Calculated properties

* amorphous In-Ga-Zn oxide (In:Ga:Zn = 2:3:1), O atom (of those within 4 Å) whose 1s level changes most at an O vacancy (charge 0): DFT-r2SCAN (remark: such values missed their lab check; a learned potential made the glass; some sites may ionize in a larger cell; some sites include a lasting rearrangement of the glass) 3-site mean of the magnitude of C_Q = eQV_zz/h for O-17 bound to 3 In and 1 Zn 2.56 MHz, 5-site mean of the magnitude of C_Q = eQV_zz/h for O-17 bound to 1 In and 2 Ga 5.10 MHz, ¹⁷O NQCC magnitude abs(C_Q), averaged over the 4 sites where it is bonded to 1 In, 1 Ga and 1 Zn 4.06 MHz
* amorphous In-Zn oxide (In:Zn = 1:2), O atom (of those within 4 Å) whose 1s level changes most at an O vacancy (charge +2): LAK on r2SCAN geometries (remark: such values missed their lab check; a learned potential made the glass; some sites aren't minima in HSE06; some sites include a lasting rearrangement of the glass) mean abs(C_Q) of ¹⁷O over 31 sites 2.99 MHz, lower end of the range of ¹⁷O C_Q magnitudes across 31 sites 1.28 MHz, largest absolute ¹⁷O NQCC (C_Q) of 31 oxygen sites 5.13 MHz, 1σ scatter of absolute ¹⁷O C_Q values over 31 sites 1.06 MHz, 3-site mean of the magnitude of C_Q = eQV_zz/h for O-17 bound to 2 In and 1 Zn 3.64 MHz, 8-site mean of the magnitude of C_Q = eQV_zz/h for O-17 bound to 2 In and 2 Zn 2.73 MHz